When CH3CH2OH* → CH3CHOH* + H* on EtCp-precovered Mo(110) (2.3 EtCp/nm²) (simulation cell of 1.75 nm² in the surface plane) is calculated with r²SCAN+rVV10//rev-vdW-DF2 (remark: the same calculation in rev-vdW-DF2 missed its lab check on clean surfaces' barriers; it binds differently on the clean surface; the clean surface's cell may differ in width), the difference in gas-referenced transition-state energy between the covered and clean surfaces (covered − clean) is 0.63 eV.
We ran rev-vdW-DF2 on the reaction Cu(hfac)(cod)* → Cu(CF3C(O)CC(CF3)O)(cod)* + H* on Al-terminated θ-CuAl2(001) precovered with 13.7 H per nm² (1.83 nm² cell, cod: 1,5-cyclooctadiene, hfac: hexafluoroacetylacetonate) (remark: this method missed its lab check on clean surfaces' barriers; the surface itself rearranges; the layer rearranges into a higher form than its reference, and a lower one may exist; may include a further rebuilding of the surface; the clean surface was searched harder than the layer; it binds differently on the clean surface) and found that its difference in gas-referenced transition-state energy between the covered and clean surfaces (covered − clean) is 1.02 eV.
We ran RPBE//rev-vdW-DF2 on the reaction Sc(acac)3* → Sc(CH3C(O)CHC(CH2)O)(acac)2* + H* on Al/Sc-terminated Al3Sc(111) precovered with 2.5 CH3CH(CH2)CH3 per nm² (2.03 nm² cell, acac: acetylacetonate) (remark: it binds differently on the clean surface) and found that its difference in gas-referenced transition-state energy between the covered and clean surfaces (covered − clean) is 2.04 eV.
When the decomposition of adsorbed Ru(acac)3 to adsorbed Ru(acac)2 and adsorbed acetylacetonate on the ruthenium (10-15) surface precovered with 5.9 oxygen atoms per square nanometer (1.69 nm² cell, acac: acetylacetonate) is calculated with RPBE//rev-vdW-DF2 (remark: the layer rearranges into a higher form than its reference, and a lower one may exist; the search may have missed a lower arrangement of the layer; the clean surface was searched harder than the layer), the difference in gas-referenced transition-state energy between the covered and clean surfaces (covered − clean) is 2.54 eV.
We ran optB88-vdW//rev-vdW-DF2 on the dissociation of adsorbed HCOOH into adsorbed HCOO and H on Ir(211) with 1.6 preadsorbed Cp ligands per nm² (simulation cell of 1.82 nm² in the surface plane) (remark: the same calculation in rev-vdW-DF2 missed its lab check on clean surfaces' barriers; the clean surface's cell may differ in width) and found that its difference in gas-referenced transition-state energy between the covered and clean surfaces (covered − clean) is -0.05 eV.
We ran rev-vdW-DF2 on the dissociation of adsorbed HCOOH into adsorbed CHOH and O on Rh(211) with 1.7 preadsorbed Cp ligands per nm² (simulation cell of 1.78 nm² in the surface plane) (remark: this method missed its lab check on clean surfaces' barriers; the barrier may be too high, as the path starts above the reactants' lowest state; the search may have missed a lower arrangement of the layer; the clean surface's cell may differ in width) and found that its difference in gas-referenced transition-state energy between the covered and clean surfaces (covered − clean) is 0.24 eV.
When dissociation of adsorbed MoBr4 into MoBr3* and Br* on Si-terminated MoSi2(112) (tetragonal phase) bearing 6.5 CH3 per nm² (simulation cell of 1.24 nm² in the surface plane) is calculated with rev-vdW-DF2 (remark: this method missed its lab check on clean surfaces' barriers; the layer has a lower arrangement that the search missed; the surface itself rearranges; the layer rearranges into a higher form than its reference, and a lower one may exist; may include a further rebuilding of the surface; it binds differently on the clean surface), the difference in gas-referenced transition-state energy between the covered and clean surfaces (covered − clean) is 3.54 eV.
We ran RPBE//rev-vdW-DF2 on the reaction SiH3N(CH3)2* → N(CH3)2* + SiH3* on Si-terminated CoSi2(111) precovered with 3.4 (EtCp) per nm² (simulation cell of 1.49 nm² in the surface plane) (remark: the layer has a lower arrangement that the search missed; it binds differently on the clean surface; the clean surface's cell may differ in width; the clean surface's value is doubtful) and found that its difference in gas-referenced transition-state energy between the covered and clean surfaces (covered − clean) is 2.24 eV.